Calculated properties

| Crystal | Symmetry | Case | Method | Remark | Mean electron mass [m_e] |
|---|---|---|---|---|---|
| Cs2CdF4 | I4/mmm | - | DFT (PBEsol) | - | 0.48 |
| Al8GaInP8Sb2 | No. 5 | - | r2SCAN+D3(BJ) | - | 0.39 |
| lanthanum scandate | No. 187 | - | DFT (PBEsol) | - | 0.50 |
| Ba3LaRuZnO8 | Amm2 | - | r2SCAN meta-GGA | doubtful | 1.92 |
| Zn7Mg5Ge6O24 | No. 1 | - | PBEsol+D3(BJ) | - | 0.33 |
| magnesium selenide | No. 8 | - | r2SCAN+rVV10 | - | 0.21 |
| AlIn4P3Sb2 | No. 119 | - | AM05 | - | 0.04 |
| YZnPS | R-3m | sheet, 2 layers | rev-vdW-DF2 | doubtful: the cell isn't fully relaxed | 0.12 |